First-principles data

Calculations on Ca2MnCrN4 (calcium manganese chromium nitride) [Pmmn] with r2SCAN yield a volume of 13.3 Å^3/atom.

Calculations on CrMn6Co5 [Cmmm] with r2SCAN yield a volume of 11.8 Å^3/atom.

Calculations on Cs2ScSe3 (cesium scandium selenide) [Cmcm] with r2SCAN+rVV10 yield a volume of 35.4 Å^3/atom.

With r2SCAN, we obtain for Ti2PtSi2 (titanium platinum silicide) [C2/m] a volume of 15.1 Å^3/atom.